Computed values

* AlN2Y (P3m1, trigonal): DFT-PBEsol a-axis lattice constant 3.459 Å, c 5.436 Å, density 4.241 g/cm^3, average nearest-neighbour interatomic distance 1.977 Å, minimum atomic pair distance r_min 1.857 Å